Crystal; Case; Method; Remark; ¹¹B isotropic HFCC [MHz]; ¹¹B anisotropic hyperfine constant b (A∥ = a + 2b) [MHz]
cubic boron nitride; V_N-C_N, charge +1, spin 1/2, about Cs symmetry, nucleus: B with 3 N at 1.57 Å and 1 C at 1.62 Å, 5.28 Å from the atom with the most spin; hybrid DFT (HSE06); in a test radical the isotropic part was over 25% off the all-electron value; 11.7; 1.79